{"formula": "Cr(CO)₆ adsorbed on Cl-terminated Si(100)-(2×1) with one Cl per dimer atom", "case": "undissociated, 0.85 molecules/nm²", "xc": "r²SCAN+rVV10", "net atoms-in-molecules (Bader) charge on the adsorbate [e]": -0.02, "E_vac(after adsorption) − E_vac(before adsorption) [eV]": 0.02}
{"formula": "the gas-phase reaction SeH(NEt2) → SeH + NEt2", "xc": "r²SCAN-D4//PBE0-D3(BJ)", "remark": "not checked against measurements", "ΔH_diss(298 K) of the bond [kJ mol⁻¹]": 178.0}
{"formula": "aqueous scission of the germanium–oxygen bond in Ge(OH)₃-OGeH₃ (a molecular model for GeO₂) by HF in the presence of H₃O⁺", "case": "with 3 extra water molecules treated explicitly, 1 mol L⁻¹ preassembled etchant, via an associative pathway", "xc": "r²SCAN-D4/SMD//B3LYP-D4", "remark": "this method missed its lab check", "G_rel of the reactant complex (RC) at 25 °C, with the infinitely separated reactants set to zero [kJ mol⁻¹]": 15.6, "Gibbs energy change at 25 °C on going from the separated reactants to transition state 1 (Ge-F formation accompanied by 2 H transfers) [kJ mol⁻¹]": 31.0, "Gibbs free energy of the first intermediate (adduct) relative to the separated reactants at 25 °C [kJ mol⁻¹]": 4.5, "free energy at 25 °C of the second activated complex (2 hydrogen transfers) relative to the sum of the individual reactant free energies [kJ mol⁻¹]": 8.2, "Gibbs energy ΔG of the 2nd intermediate (addition complex) relative to the infinitely separated reactants at 25 °C [kJ mol⁻¹]": 0.3, "G_rel of the 3rd TS (Ge-O bond-breaking step, T = 25 °C, zero at isolated reactants) [kJ mol⁻¹]": 25.7}
{"formula": "aluminum arsenide", "case": "carbon at an interstitial site (Cᵢ)", "xc": "r2SCAN meta-GGA", "remark": "the spin is unsure; a lower state may be missing", "local magnetic moment on the C atom in charge state -1, within its PAW sphere [Bohr magnetons]": 0.07}
{"formula": "the gas-phase dissociative electron attachment e⁻ + ZnH(OiPr) → Zn(OiPr) + H⁻", "xc": "PBE0-D3(BJ)//ωB97X-D3(BJ)", "remark": "not checked against measurements", "0 K thermochemical limit for the reaction [eV]": 2.70}
{"formula": "amorphous InGaZnO4", "case": "O atom (neighbours Zn at 2.09 Å (which has 5 O), In at 2.14 Å (5 O), In at 2.15 Å (4 O), In at 2.15 Å (5 O); 2.48 Å from the defect) at an O vacancy holding two H (charge 0; as two H on metals; the missing O was bonded to 3 In and 1 Zn; nearest metals Zn at 1.9 Å, In at 2.2 Å, In at 2.2 Å, In at 2.3 Å and Zn at 3.0 Å)", "xc": "r2SCAN meta-GGA", "remark": "not checked against measurements; a learned potential made the glass; with the core hole its sign may differ", "initial-state O 1s core-level binding energy shift relative to the O average in the defect-free film [eV]": 0.38, "O 1s BE shift (initial state only, same atom, defective minus pristine) [eV]": 0.29}
{"formula": "aqueous oxidation of the Si-Si bond of SiH(GeH3)(SiH3)-SiH3 (a cluster model of SiGe) by HO2⁻", "case": "reactants plus 3 explicit H2O, etchant conc. 1 M, multistep oxidative route", "xc": "LC-ωPBE-D3(BJ)/SMD//B3LYP-D4", "remark": "this method missed its lab check; the change with temperature is unreliable", "log10 of the Eyring rate constant per bond (s⁻¹) at 80 °C and 1 M etchant": 0.9}
{"formula": "fluorinated Y₂O₃(111) surface of the bixbyite phase at a F coverage of 3.1 nm⁻²", "case": "ligand transfer F* + Si(CH3)4 → CH3* + SiF(CH3)3, which hands CH3 to a top Y atom (originally bonded to 3 O and 3 F), 1.94 nm^2 surface supercell", "xc": "ωB97M-V//r²SCAN+rVV10", "remark": "r2SCAN+rVV10 missed its lab check on barriers", "intrinsic barrier from the adsorbed state [eV]": 2.92, "transition-state energy relative to the separated reactants [eV]": 2.42, "reverse barrier from the adsorbed products [eV]": 2.10, "max_(i<j) (E_j − E_i) along the reaction path, including desorption [eV]": 2.92}